First-principles data

At the DFT-r2SCAN level, La2CuZn4Al3 [P-4m2] shows a formation enthalpy of -0.41 eV atom⁻¹. According to optB86b-vdW, Pd5Al6 [C2/m] (remark: doubtful: it includes the strain energy of another functional's geometry) has a formation enthalpy of -0.80 eV atom⁻¹. According to DFT-PBEsol, SrPbGe [Pnma] has a formation enthalpy of -0.40 eV atom⁻¹. At the vdW-DF2 level, Ti3Ru3Ni2Al2 [Amm2] (remark: doubtful: it includes the strain energy of another functional's geometry) shows a formation enthalpy of -0.62 eV atom⁻¹. According to DFT-HSE06, MgPb₄S₂Se₃ [R3m] has a formation enthalpy of -0.73 eV atom⁻¹. At the DFT-PBEsol level, La₃AuGa₃Ge₂ [P6̄2m] shows a formation enthalpy of -0.73 eV atom⁻¹. At the TPSS level, Sc₄TaS₂ [Cmcm] (remark: doubtful: it includes the strain energy of another functional's geometry) shows a formation enthalpy of -0.88 eV atom⁻¹. According to DFT-PBEsol, SrAuZn₂Sn [I4mm] has a formation enthalpy of -0.45 eV atom⁻¹. At the DFT-r2SCAN level, Ir₄Pt₄Cu₅Ni [P1] shows a formation enthalpy of 0.03 eV atom⁻¹. According to AM05, Ca2Al3Se6 [C2/m] (remark: doubtful: it includes the strain energy of another functional's geometry) has a formation enthalpy of -1.09 eV atom⁻¹. At the DFT-PBEsol level, Zr₂MnRh [P4/mmm] shows a formation enthalpy of -0.50 eV atom⁻¹. At the DFT-r2SCAN level, a two-dimensional (2D) nanosheet of SnMoSe₃Te [Pm] (1-layer) (remark: doubtful: it includes the strain energy of another functional's geometry) shows a formation enthalpy of -0.20 eV atom⁻¹. According to mBEEF, IrIn₂ [I4/mcm] (remark: doubtful: it includes the strain energy of another functional's geometry) has a formation enthalpy of -0.17 eV atom⁻¹. According to DFT-r2SCAN, WPdSi [Pnma] (remark: doubtful: it relaxed to a cell whose proportions differ from the given one's by over 8%) has a formation enthalpy of -0.18 eV atom⁻¹. According to DFT (LDA), CdZn3S3Se [Cm] (remark: doubtful: it includes the strain energy of another functional's geometry) has a formation enthalpy of -0.76 eV atom⁻¹. According to r2SCAN+SOC, Ta5Rh4Pd [P4/mmm] (remark: doubtful: it includes the strain energy of another functional's geometry) has a formation enthalpy of -0.46 eV atom⁻¹. At the rMS-RPBEl level, ordered Ta₀.₅Nb₀.₅N [P3̄m1] (remark: doubtful: it includes the strain energy of another functional's geometry) shows a formation enthalpy of -0.82 eV atom⁻¹. At the DFT (LDA) level, SrPtZn [P6̄m2] (remark: doubtful: it includes the strain energy of another functional's geometry) shows a formation enthalpy of -0.65 eV atom⁻¹. According to DFT-PBEsol, CePdP [P6₃/mmc] has a formation enthalpy of -1.20 eV atom⁻¹. At the DFT-HSE06 level, La₂Ti₂SiO₉ [C2/m] shows a formation enthalpy of -3.39 eV atom⁻¹. According to PET-OMat-S (machine-learned potential), Ta₃SiGe₅ [C2] has a formation enthalpy of -0.26 eV atom⁻¹. According to DFT (LDA), CaYIr2Ga [Imm2] (remark: doubtful: it includes the strain energy of another functional's geometry) has a formation enthalpy of -0.72 eV atom⁻¹. At the DFT-HSE06 level, MnCuO₂ [I4₁22] shows a formation enthalpy of -1.13 eV atom⁻¹. At the DFT-PBEsol level, V5B2C [I4/mcm] shows a formation enthalpy of -0.61 eV atom⁻¹. At the DFT-PBEsol level, Ga₅Al₂N₅As₂ [Cm] shows a formation enthalpy of -0.48 eV atom⁻¹. According to DFT-HSE06, ScNiSn [Pnma] (remark: doubtful: it includes the strain energy of another functional's geometry) has a formation enthalpy of -0.72 eV atom⁻¹. According to DFT-r2SCAN, ordered ScTe₀.₅S₀.₅ [R3m] has a formation enthalpy of -1.73 eV atom⁻¹. At the DFT-HSE06 level, PbHgSSe [P3m1] shows a formation enthalpy of -0.41 eV atom⁻¹. According to DFT-HSE06, orthorhombic calcium titanate [Pnma] has a formation enthalpy of -3.32 eV atom⁻¹. Measurements on it find a formation enthalpy of -1660.6 kJ/mol (298 K). According to r2SCAN+D3(BJ), a sheet of Pt5Se7Te3 [Cm] (1 layer) has a formation enthalpy of -0.30 eV atom⁻¹. According to DFT-HSE06, Y₄Au₅In [P4/mmm] (remark: doubtful: it includes the strain energy of another functional's geometry) has a formation enthalpy of -0.80 eV atom⁻¹. According to DFT-PBEsol, Zr₃Pd₃GeSi₂ [Imm2] has a formation enthalpy of -0.83 eV atom⁻¹.